DFT results

BPSG with an atomic ratio B:P:Si = 3:2:14 (modeled as Si28B6P4O75), one HF molecule, at one cell's bottleneck, in a ring of 8 Si, 2 B and 10 O atoms, centred 2.28 Å from the nearest atom of the undisturbed glass, closest contact H to O 1.49 Å | rev-vdW-DF2 on r2SCAN+rVV10 geometries (remark: not checked against measurements; the glass is a bond-switching model; for the intact gas, which may also react with the glass) | percolation barrier for permeation through the glass, measured from the free gas: 0.35 eV | Ea for diffusion (highest transition state on the easiest route through the glass vs. the most stable site): 0.92 eV
single H substituting for one O in amorphous Ga–Zn oxide of composition Ga:Zn = 1:5 | HSE06 (remark: a learned potential made the glass; not checked against measurements; leaves out levels buried in the valence band; some of its traps are shallow in r2SCAN, and may ionise in a larger cell) | std. dev. over sites of the occupied defect KS level, charge -1: 0.45 eV
amorphous 1:1:2 indium-gallium-zinc oxide, Zn atom (bonded to 4 O at 1.91 to 2.08 Å), defect-free, quenched sample 1 | r²SCAN (remark: such values missed their lab check; a learned potential made the glass) | nuclear quadrupole coupling constant C_Q of ⁶⁷Zn: 20.2 MHz | η (EFG): 0.69
amorphous Ga2O3, O atom (of a hydroxyl; neighbours Ga at 2.01 Å (which has 5 O), Ga at 2.07 Å (5 O); H at 0.974 Å; 0.97 Å from the defect) at interstitial H (charge +1; as a hydroxyl; nearest metals Ga at 2.5 Å, Ga at 2.6 Å, Ga at 2.6 Å, Ga at 3.2 Å and Ga at 3.3 Å) | r²SCAN (remark: not checked against measurements; a learned potential made the glass; without the cell's charged background, about 0.2 eV higher per unit of positive charge; with the core hole its sign may differ) | O 1s BE shift (initial state only) vs. mean O BE of the defect-free film: 0.77 eV | initial-state O 1s core-level binding energy shift relative to the same atom in the defect-free structure: 0.98 eV